{"formula": "thermal ALD of Cu on Cu(111) from [CuI]3, then O2, then H2", "case": "doses: 10 Pa for 2 s then 100 Pa for 10 s then 100 Pa for 10 s, with 5 s purges", "xc": "a mean-field microkinetic model on optB88-vdW//rev-vdW-DF2 (worse than guessing on published processes)", "remark": "this model missed its lab check; growth may be false or begin too cold, as the functionals may put it too far downhill; saturation is unsure, as dense layers rebuild the surface; self-limited growth, with solid Cu2O favoured", "net Cu loading per cycle at T = 200 °C [atoms/nm²]": 0.77}